## Pt$_2$Cu$_3$Zn (P2$_1$/m)
r²SCAN results
states at the Fermi level per eV per atom of its element (Pt 5d): 0.30
states at the Fermi level per eV per atom of its element (Cu 3d): 0.13
states at the Fermi level per eV per atom of its element (Zn 3d): 0.012

## CaScNi$_2$P$_2$ (P$\bar{3}$m1)
r²SCAN results
states at the Fermi level per eV per atom of its element (Ca 3d): 0.090
states at the Fermi level per eV per atom of its element (Sc 3d): 0.26
states at the Fermi level per eV per atom of its element (Ni 3d): 0.38
states at the Fermi level per eV per atom of its element (P 3p): 0.21

## Cu$_{12}$ZnAl$_3$ (P4/mmm)
r²SCAN results
states at the Fermi level per eV per atom of its element (Cu 3d): 0.099
states at the Fermi level per eV per atom of its element (Zn 3d): 0.008
states at the Fermi level per eV per atom of its element (Al 3p): 0.52

## Ca6MgGa5 (Cmmm)
r²SCAN results
states at the Fermi level per eV per atom of its element (Ca 3d): 0.34
states at the Fermi level per eV per atom of its element (Ga 4s): 0.036
states at the Fermi level per eV per atom of its element (Ga 4p): 0.59

## ZrTaAl4 (F-43m)
r²SCAN results
states at the Fermi level per eV per atom of its element (Zr 4d): 0.83
states at the Fermi level per eV per atom of its element (Ta 5d): 0.65
states at the Fermi level per eV per atom of its element (Al 3p): 0.11

## CsVSe$_3$ (C222$_1$)
r2SCAN+rVV10 results
states at the Fermi level per eV per atom of its element (V 3d): 0.25
states at the Fermi level per eV per atom of its element (Se 4p): 0.31

## Hf2Ru3Ir3 (Pmmm)
r²SCAN results
states at the Fermi level per eV per atom of its element (Hf 5d): 0.62
states at the Fermi level per eV per atom of its element (Ru 4d): 1.25
states at the Fermi level per eV per atom of its element (Ir 5d): 0.78

## CrCo$_4$Al$_5$ (P4/mmm)
r²SCAN results
states at the Fermi level per eV per atom of its element (Cr 3d): 0.43
states at the Fermi level per eV per atom of its element (Co 3d): 0.32
states at the Fermi level per eV per atom of its element (Al 3p): 0.11